{"formula": "α-cristobalite SiO2(101) with 4.9 single silanols per nm²", "case": "band of the O-H stretch of hydrogen-bonded OH bonded to Mo and Si (one mode per cell) at the reacting site after the step Mo(CO)6 → Mo(CO)5* + CO, 1.6 nm² cell", "xc": "rev-vdW-DF2", "remark": "such values missed their lab check in r2SCAN+rVV10; the product may have lower forms", "harmonic wavenumber [1/cm]": 3341}
{"formula": "H-covered Si(001)-2×1", "case": "band of the bend of SiH bonded to three Si (mixed with the rock of BH2 bonded to Ge and Si; the lower in wavenumber of 2 such; one mode per cell) at the reacting site after the step BH3(g) + H* → BH2* + H2(g) (at a surface Ge atom next to Si), 2.4 nm² cell", "xc": "DFT-PBEsol", "remark": "the product may have lower forms", "harmonic wavenumber [1/cm]": 574}